DFT results

| formula | symmetry | system | theory | remark | result |
|---|---|---|---|---|---|
| tin at the coincidence-lattice interface of copper (111) with the tantalum-terminated (0001) face of WC-type TaN | - | 0.66 nm² of interface per solute atom, surface cell ratio 4:3, relative rotation 30°, residual TaN strain -0.6% / -0.6% | RPBE | the same calculation in r2SCAN missed its lab check; an idealized interface, with no sites tried inside the TaN; the conductor would break within itself first | ΔW_sep per solute atom (Rice-Wang), solute on the TaN fracture surface, negative for embrittlement -1.39 eV |
| gallium arsenide GaAs | #216 | Ga-site Mg at the (111) ESF, in the q = -1 charge state | PBEsol on rescaled r2SCAN geometries (VASP) | not checked against measurements; uncertain by about 0.005 eV from the potential step across the fault | dopant segregation energy at the site closest to the fault plane, taken from the side of the polar fault with the lower dopant energy, negative values meaning segregation is favored -0.012 eV; dopant segregation energy at the most favorable site near the fault, taken from the side of the polar fault with the lower dopant energy, negative values meaning segregation is favored -0.022 eV |
| polar orthorhombic (Pca21) Hf0.5Zr0.5O2 with Ti on 6.25% of the cation sites | - | (111) film at +2% biaxial strain, one quasi-random Hf15Zr15Ti2O64 cell, single domain, axis 1 the long one and 3 along the polarization as counted from fluorite | r2SCAN+rVV10 | not checked against measurements | out-of-plane d33,f of a substrate-clamped film -1.45 pm/V |
| wurtzite AlN with Gd on 16.7% of the cation sites | - | (0001) film at +3% biaxial strain, one quasi-random Al40Gd8N48 cell, uniform polarization reversal through the layered hexagonal structure | r2SCAN+rVV10 | this method missed its lab check; real films switch at far lower fields | intrinsic switching field from the maximum slope of the energy path, forward 23.8 MV/cm; intrinsic switching field from the maximum slope of the energy path, backward 23.5 MV/cm |
| gaseous H2O2 | - | name: hydrogen peroxide | r2SCAN-D4//ωB97X-D3(BJ) | this method's mean absolute error is over its lab check's limit | vertical ionization potential 11.30 eV |
| the gas-phase dissociative ionization e⁻ + HNiPr2 → NiPr2 + H⁺ + 2 e⁻ | - | parent molecule: diisopropylamine | PBE0-D3(BJ)//ωB97X-D3(BJ) | - | reaction threshold energy from thermochemistry at 0 K 17.45 eV |
| antipolar orthorhombic (Pbca) HfO2 with Ba on 3.12% of the cation sites and compensating vacancies on 1.56% of the O sites | - | clamped to the polar phase's (111) plane at +1% biaxial strain, in its own lowest orientation, one quasi-random Hf31BaO63 cell | HSE06 on r2SCAN+rVV10 geometries | not checked against measurements | energy referenced to the polar Pca21 film -11.6 meV per formula unit |
| antipolar orthorhombic (Pbca) ZrO2 with Ge on 6.25% of the cation sites, with the dopants filling adjacent cation planes in turn, normal to the polar phase's c axis | - | no external stress, supercell composition Zr30Ge2O64 | HSE06 on r2SCAN+rVV10 geometries | not checked against measurements | relative energy with respect to the ferroelectric Pca2_1 phase 37.8 meV per formula unit |
| body-centered cubic Mo | - | In-vacancy complex (In_Mo–v_Mo), most stable configuration on the diffusion path | DFT-r2SCAN | the same calculation in PBEsol missed its lab check | algebraically smallest eigenvalue of Pij, the elastic dipole tensor (positive if the crystal expands) -6.9 eV; P2, elastic dipole tensor eigenvalue with P1 ≤ P2 ≤ P3 (positive for expansion) -1.5 eV; P1 (elastic dipole principal values ordered P1 ≥ P2 ≥ P3, positive for dilatation of the crystal) -1.5 eV |
| gas-phase dissociative electron attachment e⁻ + Zr(CF3)(OMe)3 → Zr(OMe)3⁻ + CF3 | - | - | PBE0-D3(BJ)//ωB97X-D3(BJ) | not checked against measurements | reaction threshold energy from thermochemistry at 0 K 2.87 eV |
| amorphous InGaZnO4 (cooled at 270 K/ps) | - | O atom (bonded to 2 In and 1 Ga; 2.88 Å from the defect) at interstitial H (charge -1; as a hydroxyl; nearest metals In at 2.7 Å, In at 2.8 Å, Ga at 3.2 Å, In at 3.5 Å and Zn at 3.5 Å) | LAK on r2SCAN geometries | such values missed their lab check; a learned potential made the glass; it may ionize in a larger cell; metals trap two of the electrons, and in HSE06 such forms are almost never as stable as charge +1 | ¹⁷O quadrupole coupling C_Q (eQV_zz/h) 4.40 MHz |
| Rh | #225 | cleavage along a (111) plane doped with Al at Rh sites, 4.0 Al atoms/nm² (1 per 4 primitive surface cells), charge-neutral supercell, cleaved between atomic layers 2.19 Å apart | PBEsol on rescaled r2SCAN geometries | not checked against measurements | relaxed cleavage energy (sum over both faces) 4.80 J/m² |
| intermetallic RuAl | #221 | suspended (110)-oriented film, 1.9 nm in thickness,, 9-atomic-layer film with current flowing along [001] at 300 K | DFT-r2SCAN | not checked against measurements; magnetic here, unlike the bulk, perhaps spuriously; functionals differ widely on its moments | ballistic Landauer conductance per unit width at μ − EF = -0.2 eV 30.1 G₀/nm; ballistic Landauer conductance per unit width at μ − EF = -0.1 eV 29.6 G₀/nm; ballistic Landauer conductance per unit width at μ − EF = +0.1 eV 27.3 G₀/nm; ballistic Landauer conductance per unit width at μ − EF = +0.2 eV 23.7 G₀/nm |
| the gas-phase dissociative electron attachment e⁻ + SiOCl(OH) → SiOCl + OH⁻ | - | - | r2SCAN-D4//ωB97X-D3(BJ) | not checked against measurements | reaction threshold energy from thermochemistry at 0 K 3.41 eV |
| CHCHCCHCH* dissociation to CHCHC* + C2H2* on NiSi2(111)-Si | - | - | r2SCAN+rVV10//rev-vdW-DF2 | not checked against measurements | reaction energy for separately adsorbed reactants and products 1.05 eV |
| α-Al2O3(0001) (initially bare) at a coverage of 10.2 HF/nm² | - | reaction HF(g) → HF(surface, split or whole), 1.37 nm² surface cell | HSE06//r2SCAN+rVV10 | not checked against measurements; a rebuilt layer, which a real surface needn't reach | integral reaction energy at this coverage, averaged from zero coverage -1.68 eV; mean differential reaction energy over the coverage step from 7.3 per nm² to this coverage -1.26 eV |
| beta-Ga2O3 | C2/m | C on O's site next to interstitial Ga, charge +1, on the Ga site with 4 O at 1.84 to 1.87 Å and the O site with 3 Ga at 1.84 to 1.94 Å | DFT-r2SCAN | such values missed their lab check | initial-state EB(defective) − EB(pristine) for O 1s, averaged over 2 atoms 4.6 Å from the defect center 0.60 eV; O 1s binding energy shift relative to defect-free bulk in the initial-state approximation (single atom 5.1 Å from the defect centre) 0.57 eV |
| [FeF2(OH)(H2O)]- (solvent: water) | - | distorted tetrahedral, quintet | B3LYP-D4/C-PCM with no outer waters | - | d_min(Fe–F) 1.924 Å; longest Fe–F bond 2.003 Å; bond length R(Fe–OH) 1.922 Å; Fe–OH₂ distance 2.185 Å |
| hydroxylated monoclinic ZrO2(-111), with 4.5 bridging OH per nm² | - | reaction O-H* + HfCl4 → O-HfCl3* + HCl at a full inhibitor layer of butanal (bound by butanal + H* → C4H9O*; 3.0 per nm²), less one molecule per cell,, 1.33 nm² cell | r2SCAN+rVV10 | not checked against measurements; from a constrained structure, not a true saddle; the true top may be higher | TS energy relative to separated reactants -2.47 eV; energy barrier with respect to the adsorbed state 0.47 eV; increase in TS energy caused by the inhibitor, relative to the uninhibited surface, each at its best site -0.11 eV |
| Ge on Se's site in free-standing monolayer InSe | - | - | rev-vdW-DF2 | not checked against measurements | formation energy when neutral (from diamond-structure Ge and solid Se) 2.56 eV |
| aqueous equilibrium [MoOCl(OH)3(H2O)]⁻ ⇌ [MoO2Cl(OH)2]²⁻ + H2O + H⁺ | - | - | ωB97M-V/SMD//B3LYP-D4 with 12 explicit outer waters | this method missed its lab check; the method's mean absolute error on like measurements is 1.6 log units | dissociation constant (pKa, 25 °C) 12.5; standard reaction free energy ΔG° at 25 °C 71.2 kJ/mol |
| nickel silicide NiSi | #62 | Ni randomly substituted for Si, c = 12.0/100 per lattice site, or 24% relative to Si sites only | LDA on PBEsol geometries | the lattice partly rebuilt itself on relaxing; a cell changed shape, which a film might not allow | density of states at the Fermi level 0.45 states/(eV atom) |
| one Co atom on unsupported monolayer h-BN with a four-atom pore (one B and its three neighbours missing) | - | adsorption site, 68-atom periodic sheet | r2SCAN+rVV10 | - | HOMO level, with the atom-side vacuum level as zero -3.48 eV; absolute LUMO level on the vacuum scale, atom side -2.16 eV |
| alpha-GaN | - | F interstitial (F_i), charge 0, spin 1/2, about Cs symmetry, nucleus: Ga with 1 F at 1.87 Å and 3 N at 1.90 to 1.92 Å, 3.03 Å from the atom with the most spin | DFT-HSE06 | this charge is never the stable one | CQ(⁶⁹Ga) 71.6 MHz; ηQ 0.07; net spin within the atom's Voronoi cell 0.000 electrons; p-orbital spin population in the atom's PAW sphere -0.001 electrons |
| decomposition of surface-bound CH3NCH2 to surface-bound CH3NCH and hydrogen adatom on Cu(111) | - | - | rev-vdW-DF2 | - | breaking C-H bond distance at the TS 1.57 Å; transition-state imaginary-mode wavenumber with immobile slab atoms, sign dropped 997 cm⁻¹; net atomic Bader charges summed over the adsorbate in the transition state -0.33 e; ΔZPE‡ (forward) -0.20 eV |
| gas-phase dissociative electron attachment e⁻ + GeH3Et → GeH3 + C2H5⁻ | - | - | B2GP-PLYP-D3(BJ)//ωB97X-D3(BJ) | not checked against measurements | reaction threshold energy from thermochemistry at 0 K 3.49 eV |
| intermetallic SrHgPb | #186 | r2SCAN-relaxed structure | r2SCAN + SOC | - | Sharvin conductance per unit area through the (0001) plane 0.0766 ×10¹⁵ S/m²; Sharvin conductance per unit area through the (10-10) plane 0.0945 ×10¹⁵ S/m²; Sharvin conductance per unit area through the (11-20) plane 0.0957 ×10¹⁵ S/m²; Sharvin conductance per unit area through the (10-11) plane 0.0927 ×10¹⁵ S/m² |
| amorphous HfO2 film surface with an areal OH density of 6.7/nm² | - | reaction GeH4 → GeH3* + H*, 1.19 nm² surface unit cell, gas-phase pressure of 10 Pa | transition-state theory on rev-vdW-DF2//r2SCAN+rVV10 | this method missed its lab check on sticking probabilities; one patch of a glass that a learned potential made; the product can fall back, so it assumes a further step that takes 1 s; the product is barely a minimum; with estimated vibrations | log10 of the site-normalized net reaction rate in s⁻¹ at 150 °C, with competing channels neglected -27.1; log10 of the site-normalized net reaction rate in s⁻¹ at 250 °C, with competing channels neglected -24.5; log10 of the site-normalized net reaction rate in s⁻¹ at 350 °C, with competing channels neglected -22.7; log10 of the site-normalized net reaction rate in s⁻¹ at 450 °C, with competing channels neglected -21.4 |
| low quartz (O2Si) | - | P substituting for Si complexed with an O vacancy defect (P_Si–v_O), overall spin moment 1 μB when the defect charge is 0, 0 μB when it is -1, metastable arrangement when it is -1 | HSE06 + one-dimensional multiphonon theory | such values missed their lab check badly, and real capture can be far faster | direct nonradiative multiphonon electron capture cross section at room temperature, initial charge state 0 2.8e-15 cm²; direct nonradiative multiphonon electron capture cross section at T = 150 K, initial charge state 0 4.2e-15 cm²; direct nonradiative multiphonon electron capture cross section at T = 450 K, initial charge state 0 2.2e-15 cm²; nonradiative electron capture coefficient at room temperature, direct multiphonon emission, for a center initially in charge state 0 4.7e-08 cm³/s; activation energy of the electron capture cross-section near 300 K, charge state 0 -0.02 eV |
| gaseous TiCp(OMe)2⁺ | - | singlet, cation of: (cyclopentadienyl)dimethoxotitanium | ωB97X-D3(BJ) | - | shortest center-to-ligand Ti-C distance 2.299 Å; maximum centre-to-ligand Ti–C distance 2.324 Å; titanium–oxygen distance (centre to ligand) 1.738 Å; min ∠(Cp–Ti–O) 122 deg; widest angle at titanium between a cyclopentadienyl ring centroid and oxygen 125 deg; oxygen–titanium–oxygen angle 113 deg |
| gas-phase dissociation ZrCp(NH2)2⁺ → ZrCp(NH2)⁺ + NH2 | - | - | ωB97M-V//ωB97X-D3(BJ) | not checked against measurements | fragmentation energy at 0 K 4.41 eV |
| amorphous mixed oxide of indium, gallium and zinc in the atomic proportions 3:1:1 | - | O atom (bonded to 1 In and 3 Zn; 3.84 Å from the defect) at interstitial H (charge -1; as a hydroxyl; nearest metals Zn at 2.3 Å, Zn at 2.4 Å, Ga at 2.5 Å, Ga at 2.6 Å and In at 2.6 Å) | DFT-r2SCAN | not checked against measurements; a learned potential made the glass; it may ionize in a larger cell; metals trap two of the electrons, and in HSE06 such forms are almost never as stable as charge +1; without the cell's charged background, about 0.2 eV higher per unit of positive charge; with the core hole its sign may differ | initial-state contribution to the O 1s binding energy shift from the average over O atoms in the defect-free film 0.32 eV; O 1s binding energy shift without final-state effects, relative to the same atom in the absence of the defect 0.09 eV |